crystal & case & theory & remark & solute contribution to the specific grain boundary resistance [fΩ m²] & area-normalized resistance [fΩ m²] & average reflection probability R [%] & Landauer conductance per unit cross-sectional area [×10¹⁵ S/m²] \\
\hline
Ta impurity at the bcc Mo Σ9 (221)[1-10] symmetric tilt GB & substitutional at Mo site, 3.36 solute atoms/nm² & PBEsol + Landauer transport & the same calculation in r2SCAN missed its lab check on pure metals' clean boundaries; may not be converged & -0.137 & 0.709 & 46.8 & 0.6595 \\
Cl solute at the Cu Σ5(210)[001] STGB (fcc) & substitutional at Cu site, 1.17 solute atoms/nm² & PBEsol + Landauer transport & the same calculation in r2SCAN missed its lab check on pure metals' clean boundaries; may not be converged & 0.173 & 0.312 & 26.6 & 0.8516 \\